With r²SCAN, we obtain for MgAlF$_{5}$ (space group Immm, No. 71) a shear modulus μ of 52 GPa and a tensile modulus of 134 GPa.

When TeO2 (P41212) is measured, the Young's modulus is 45 GPa. When TeO2 (paratellurite, P41212) is measured, the shear modulus is 20.4 GPa (298 K, isotropic average). Calculations on TeO2 (space group P3221) with r²SCAN yield a shear modulus μ of 29 GPa and a tensile modulus of 70 GPa.